Simulation summary

- Ba2GaTiTe5 (Cmc2_1, orthorhombic): r2SCAN+rVV10 mean Bader charge (Ba) 1.40 e, mean Bader charge (Ga) 0.68 e, mean Bader charge (Ti) 1.46 e, mean Bader charge (Te) -0.99 e
- Zr2Ni2SnSb (I-42d): DFT (r2SCAN) field gradient Vzz (Zr) 1.60 ×10²¹ V/m², field gradient's asymmetry (Zr) 1, quadrupole coupling size (Zr) 6.79 MHz, highest NQR line (Zr) 1.80 MHz, field gradient Vzz (Ni) -1.20 ×10²¹ V/m², field gradient's asymmetry (Ni) 0.97